First-principles data

Task: estimate the r2SCAN result for the γ-line for a rigid shift of 1/3[1-100] on the (0001) plane of hexagonal InN [P63mc, hexagonal] (glide set, p = 10×10²⁰ cm⁻³).
Answer: magnitude of the slip displacement vector 2.048 Å

Task: estimate the r2SCAN result for the γ-line for a rigid shift of 1/3[-12-10] on the (10-10) plane of hexagonal ZnO [P63mc, hexagonal] (p-type with p = 2×10²⁰ /cm³, glide between planes spaced 1.87 Å).
Answer: magnitude of the slip displacement vector 3.236 Å

Q: What does r2SCAN give for shear displacement by [001] across the (010) plane in orthorhombic IrSi [Pnma, orthorhombic] (cut between planes with d = 1.63 Å, axes chosen so that c > a > b)?
A: The magnitude of the slip displacement vector is 6.265 Å.

Task: estimate the r2SCAN result for the γ-line for a rigid shift of 1/3[1-100] on the (0001) plane of hexagonal SiC [P63mc, hexagonal] (6H polytype, glide set, p = 2×10²⁰ cm⁻³ (free holes)).
Answer: magnitude of the slip displacement vector 1.777 Å

Task: estimate the r2SCAN result for slip by 1/2[1-10] on (111) in AlSb [F-43m] (in the shuffle set).
Answer: magnitude of the slip displacement vector 4.368 Å

Q: What does r2SCAN give for shear displacement by [0001] across the (10-10) plane in hexagonal BN [P63mc, hexagonal] (d = 1.47 Å between the atomic planes on either side of the cut)?
A: The magnitude of the slip displacement vector is 4.208 Å.

Q: What does r2SCAN give for slip by 1/3[11-20] on (0001) in Ti2AlN [P63/mmc] (between atomic planes 2.24 Å apart)?
A: The magnitude of the slip displacement vector is 2.977 Å.

Q: What does r2SCAN give for slip by 1/3[2-1-10] on (0001) in Mg [P63/mmc]?
A: The magnitude of the slip displacement vector is 3.180 Å.

Q: What does r2SCAN give for the γ-line for a rigid shift of 1/6[11-2] on the (111) plane of cubic Ge [Fd-3m, cubic] (glide set)?
A: The magnitude of the slip displacement vector is 2.318 Å.

Task: estimate the r2SCAN result for the γ-line for a rigid shift of 1/3[-12-10] on the (10-10) plane of hexagonal Hf [P63/mmc, hexagonal] (biaxially stretched by 2% in the plane).
Answer: magnitude of the slip displacement vector 3.262 Å

Q: What does r2SCAN give for the γ-line for a rigid shift of 1/6[11-2] on the (111) plane of cubic Rh [Fm-3m, cubic] (in-plane biaxial strain of −2% (negative = compressive))?
A: The magnitude of the slip displacement vector is 1.521 Å.

Q: What does r2SCAN give for the γ-line for a rigid shift of 1/2[1-10] on the (110) plane of cubic CdSe [F-43m, cubic]?
A: The magnitude of the slip displacement vector is 4.337 Å.

Q: What does r2SCAN give for the γ-line for a rigid shift of 1/2[1-11] on the (110) plane of cubic Nb [Im-3m, cubic]?
A: The magnitude of the slip displacement vector is 2.861 Å.

Task: estimate the r2SCAN result for the γ-line for a rigid shift of 1/2[110] on the (001) plane of cubic PbTe [Fm-3m, cubic] (d = 3.27 Å between the atomic planes on either side of the cut).
Answer: magnitude of the slip displacement vector 4.621 Å

Q: What does r2SCAN give for shear displacement by [010] across the (101) plane in orthorhombic Ni2Si [Pnma, orthorhombic] (cut between planes with d = 0.77 Å, axes chosen so that c > a > b)?
A: The magnitude of the slip displacement vector is 3.698 Å.

Task: estimate the r2SCAN result for the γ-line for a rigid shift of 1/2[110] on the (001) plane of cubic CaF2 [Fm-3m, cubic] (d = 1.36 Å between the atomic planes on either side of the cut).
Answer: magnitude of the slip displacement vector 3.846 Å

Task: estimate the r2SCAN result for shear displacement by [0001] across the (10-10) plane in hexagonal BeO [P63mc, hexagonal] (d = 1.55 Å between the atomic planes on either side of the cut).
Answer: magnitude of the slip displacement vector 4.371 Å

Task: estimate the r2SCAN result for slip by 1/6[11-2] on (111) in Al [Fm-3m] (under 3% compressive strain along the plane's normal, counting the work against that constant stress).
Answer: magnitude of the slip displacement vector 1.631 Å

Q: What does r2SCAN give for the γ-line for a rigid shift of 1/2[1-11] on the (110) plane of cubic RuGa [Pm-3m, cubic]?
A: The magnitude of the slip displacement vector is 2.597 Å.

Q: What does r2SCAN give for the γ-line for a rigid shift of 1/2[1-10] on the (110) plane of cubic NbC [Fm-3m, cubic]?
A: The magnitude of the slip displacement vector is 3.169 Å.

Q: What does r2SCAN give for the γ-line for a rigid shift of 1/3[-12-10] on the (10-10) plane of hexagonal Si [P63/mmc, hexagonal] (short-spacing cut, adjacent atomic layers separated by 1.11 Å)?
A: The magnitude of the slip displacement vector is 3.832 Å.

Q: What does r2SCAN give for the γ-line for a rigid shift of 1/2[1-11] on the (110) plane of cubic RhAl [Pm-3m, cubic] (biaxially stretched by 2% in the plane)?
A: The magnitude of the slip displacement vector is 2.631 Å.

Q: What does r2SCAN give for the γ-line for a rigid shift of 1/2[1-10] on the (111) plane of cubic ZnS [F-43m, cubic] (glide set)?
A: The magnitude of the slip displacement vector is 3.812 Å.

Q: What does r2SCAN give for the γ-line for a rigid shift of 1/3[-12-10] on the (10-10) plane of hexagonal GaN [P63mc, hexagonal] (interlayer gap 1.82 Å at the cut, equibiaxial tensile strain of 2% within the slip plane)?
A: The magnitude of the slip displacement vector is 3.247 Å.

Q: What does r2SCAN give for slip by 1/3[11-20] on (0001) in AuSn [P63/mmc] (between atomic planes 1.40 Å apart)?
A: The magnitude of the slip displacement vector is 4.354 Å.